Simulation summary

ωB97X-D3(BJ) run on gaseous TiCpF3⁺, doublet, cation of: (cyclopentadienyl)trifluorotitanium finished: largest F–Ti–F bond angle = 112 °